{"compound": "bare Co(0001) slab", "system": "surface Co atom (bonded to H and 9 Co, and to Al of the adsorbate; level with the adsorbate-free surface's top heavy atom) beside the adsorbed product of the step AlHMe2 → AlMe2* + H*, θ = 1.19 nm⁻²", "method": "PBEsol ΔSCF on r²SCAN+rVV10 geometries", "remark": "its lab check passed, but had no case like this; its calibration, in a metal, may not carry over; the product may have lower forms; about the mean of a spin-split line", "Co 2p3/2 BE (vs. E_F, one-point calibration to experiment) [eV]": 778.22}
{"compound": "bare Al(111) slab", "system": "Co atom (in C5H5Co; bonded to 5 C, and to 4 Al of the surface) of the adsorbed product of the step CoCp2 → Co(C5H5)* + C5H5*, θ = 0.91 nm⁻²", "method": "RPBE ΔSCF on r²SCAN+rVV10 geometries", "remark": "its lab check passed, but had no case like this; its calibration, in a metal, may not carry over; the product may have lower forms; less sure for a transition metal in a compound", "Co 2p3/2 BE (vs. E_F, one-point calibration to experiment) [eV]": 778.52}